[ωB97M-V//ωB97X-D3(BJ)] gaseous CF3Cl, name: chlorotrifluoromethane: ΔE for cation relaxation from the neutral equilibrium structure = -0.69 eV
[ωB97M-V//ωB97X-D3(BJ)] gaseous MnCl, name: manganese monochloride: ΔE for cation relaxation from the neutral equilibrium structure = -0.15 eV, energy change of the anion on relaxation from the neutral geometry = -0.06 eV
[ωB97M-V//ωB97X-D3(BJ)] gaseous SiH2(iBu), name: dihydrido(isobutyl)silicon: ΔE for cation relaxation from the neutral equilibrium structure = -1.15 eV, energy change of the anion on relaxation from the neutral geometry = -0.57 eV
[ωB97M-V//ωB97X-D3(BJ)] gaseous Pt(CO), name: carbonylplatinum: ΔE for cation relaxation from the neutral equilibrium structure = -0.11 eV, energy change of the anion on relaxation from the neutral geometry = -0.02 eV
[ωB97M-V//ωB97X-D3(BJ)] gaseous LaF2, name: lanthanum difluoride: ΔE for cation relaxation from the neutral equilibrium structure = -0.18 eV
[ωB97M-V//ωB97X-D3(BJ)] gaseous MoMeF4, name: tetrafluoro(methyl)molybdenum (remark: a ground state's spin is unsure): ΔE for cation relaxation from the neutral equilibrium structure = -0.41 eV
[ωB97M-V//ωB97X-D3(BJ)] gaseous Ga(NCO)2, name: bis(isocyanato)gallium: ΔE for cation relaxation from the neutral equilibrium structure = -1.17 eV, energy change of the anion on relaxation from the neutral geometry = -0.72 eV
[ωB97M-V//ωB97X-D3(BJ)] gaseous SiClBr3, name: tribromochlorosilane: ΔE for cation relaxation from the neutral equilibrium structure = -0.53 eV
[ωB97M-V//ωB97X-D3(BJ)] gaseous GaMe(CF3), name: methyl(trifluoromethyl)gallium: ΔE for cation relaxation from the neutral equilibrium structure = -1.20 eV, energy change of the anion on relaxation from the neutral geometry = -0.50 eV
[ωB97M-V//ωB97X-D3(BJ)] gaseous NH2OH, name: hydroxylamine: ΔE for cation relaxation from the neutral equilibrium structure = -1.53 eV
[ωB97M-V//ωB97X-D3(BJ)] gaseous Al(NH3), name: amminealuminium (remark: a structure keeps a stray imaginary mode): ΔE for cation relaxation from the neutral equilibrium structure = -0.02 eV
[ωB97M-V//ωB97X-D3(BJ)] gaseous Hf(NH2)2(NMe2), name: diamido(dimethylamido)hafnium: ΔE for cation relaxation from the neutral equilibrium structure = -0.20 eV, energy change of the anion on relaxation from the neutral geometry = -0.09 eV
[ωB97M-V//ωB97X-D3(BJ)] gaseous AsH(vinyl), name: hydrido(vinyl)arsenic: ΔE for cation relaxation from the neutral equilibrium structure = -0.07 eV, energy change of the anion on relaxation from the neutral geometry = -0.06 eV
[ωB97M-V//ωB97X-D3(BJ)] gaseous AlH2(NHMe), name: dihydrido(methylamido)aluminium: ΔE for cation relaxation from the neutral equilibrium structure = -0.45 eV
[ωB97M-V//ωB97X-D3(BJ)] gaseous TiClBr2, name: dibromochlorotitanium: ΔE for cation relaxation from the neutral equilibrium structure = -0.27 eV, energy change of the anion on relaxation from the neutral geometry = -0.43 eV
[ωB97M-V//ωB97X-D3(BJ)] gaseous GeFCl3, name: trichlorofluorogermane: ΔE for cation relaxation from the neutral equilibrium structure = -0.65 eV, energy change of the anion on relaxation from the neutral geometry = -1.42 eV
[ωB97M-V//ωB97X-D3(BJ)] gaseous c-C4F8, name: octafluorocyclobutane: ΔE for cation relaxation from the neutral equilibrium structure = -0.71 eV
[ωB97M-V//ωB97X-D3(BJ)] gaseous Sc(OH)3, name: trihydroxoscandium: ΔE for cation relaxation from the neutral equilibrium structure = -0.68 eV
[ωB97M-V//ωB97X-D3(BJ)] gaseous SeBr(NH2), name: amidobromoselenium: ΔE for cation relaxation from the neutral equilibrium structure = -0.36 eV, anion relaxation energy, E(relaxed) − E(at neutral geometry), for an anion in loosely bound fragments = -1.62 eV
[ωB97M-V//ωB97X-D3(BJ)] gaseous FeO2, name: iron dioxide (remark: a ground state's spin is unsure; spin-contaminated; lacks the spin-orbit correction): E(cation, rearranged minimum) − E(cation, neutral geometry) = -1.56 eV
[ωB97M-V//ωB97X-D3(BJ)] gaseous ZnEt(SH), name: ethyl(sulfanyl)zinc: ΔE for cation relaxation from the neutral equilibrium structure = -0.30 eV
[ωB97M-V//ωB97X-D3(BJ)] gaseous GeF2, name: difluorogermylene: ΔE for cation relaxation from the neutral equilibrium structure = -0.32 eV, energy change of the anion on relaxation from the neutral geometry = -0.17 eV
[ωB97M-V//ωB97X-D3(BJ)] gaseous FeBr(CO)3, name: bromotricarbonyliron (remark: a ground state's spin is unsure): ΔE for cation relaxation from the neutral equilibrium structure = -0.87 eV
[ωB97M-V//ωB97X-D3(BJ)] gaseous NiO(OH), name: hydroxooxonickel (remark: a ground state's spin is unsure; spin-contaminated): ΔE for cation relaxation from the neutral equilibrium structure = -0.07 eV
[ωB97M-V//ωB97X-D3(BJ)] gaseous WFCl5, name: pentachlorofluorotungsten: ΔE for cation relaxation from the neutral equilibrium structure = -1.10 eV, energy change of the anion on relaxation from the neutral geometry = -0.24 eV
[ωB97M-V//ωB97X-D3(BJ)] gaseous CHF2CN, name: difluoroacetonitrile: ΔE for cation relaxation from the neutral equilibrium structure = -0.42 eV
[ωB97M-V//ωB97X-D3(BJ)] gaseous GeOBr2, name: dibromooxogermanium: ΔE for cation relaxation from the neutral equilibrium structure = -0.49 eV, energy change of the anion on relaxation from the neutral geometry = -1.34 eV
[ωB97M-V//ωB97X-D3(BJ)] gaseous HfO2, name: hafnium dioxide: ΔE for cation relaxation from the neutral equilibrium structure = -0.18 eV, energy change of the anion on relaxation from the neutral geometry = -0.05 eV
[ωB97M-V//ωB97X-D3(BJ)] gaseous HfCl3(O2CH), name: trichloro(formato)hafnium: ΔE for cation relaxation from the neutral equilibrium structure = -0.94 eV, energy change of the anion on relaxation from the neutral geometry = -0.48 eV
[ωB97M-V//ωB97X-D3(BJ)] gaseous ZnHEt, name: ethylhydridozinc: ΔE for cation relaxation from the neutral equilibrium structure = -0.55 eV
[ωB97M-V//ωB97X-D3(BJ)] gaseous Ru(MeCp)(NH2), name: amido(methylcyclopentadienyl)ruthenium: ΔE for cation relaxation from the neutral equilibrium structure = -0.22 eV
[ωB97M-V//ωB97X-D3(BJ)] gaseous TiClBr, name: bromochlorotitanium: ΔE for cation relaxation from the neutral equilibrium structure = -0.33 eV